DFT results

* orthorhombic CoMnAs (Pnma, no. 62), (101) face: DFT-r2SCAN surface energy γ 1.29 J/m^2
* cubic Ga3Li2SbO8 (P4332, no. 212): DD-r²SCANH with spin-orbit coupling difference between the lowest direct and fundamental band gaps (E_dir − Eg) in DD-r2SCANH 0.03 eV
* monoclinic HgAg2GeSe3S (Cm, no. 8): HSE06+D3 formation energy per atom -0.25 eV atom⁻¹
* monoclinic ScBiO4 (P2/c, no. 13), (110) face: r²SCAN+rVV10 surface energy γ 1.23 J/m^2
* AcPdSi (P63/mmc), (10-13) surface: DFT-r2SCAN electron work function 3.09 eV
* cubic Zn4OsMo (F-43m, no. 216): DFT-r2SCAN theoretical density 11.35 g/cm^3, E_hull (compound itself excluded from the hull) 207 meV/atom, cohesion energy 3.14 eV atom⁻¹, D(EF) 0.56 per eV per atom
* cubic Mn2ZnS4 (Fd-3m, no. 227), (100) face: RPBE hydrogen adsorption energy calculated with the RPBE functional -0.09 eV, chlorine adsorption energy calculated with the RPBE functional 0.14 eV, difference in energy of adsorption (H minus Cl) at the GGA-RPBE level -0.23 eV
* triclinic Ir7MgSr24O48 (P-1, no. 2): DFT-HSE06 atomic volume 14.2 Å³ per atom
* monoclinic VNa2O3 (C2/m, no. 12): r²SCAN+rVV10 shear modulus 71 GPa, Young's modulus of elasticity 174 GPa
* BiS2 (C2/m): r²SCAN+rVV10 shear modulus 21 GPa, Young's modulus of elasticity 52 GPa
* tetragonal TaHfGe (I4/mmm, no. 139): r²SCAN+rVV10 bulk modulus B 171 GPa
* Sc3Rh2Hg3 (P-62m), (0001) surface: DFT-r2SCAN surface energy γ 1.30 J/m^2